Calculated properties

| crystal | space group | case | theory | remark | dNN(Si–As) at q = +4 [angstrom] |
|---|---|---|---|---|---|
| luzonite Ga3AlAs4 | P-43m | interstitial Si, an ordered alloy | DFT (r2SCAN) | the guest may have taken a host atom's site | 2.37 |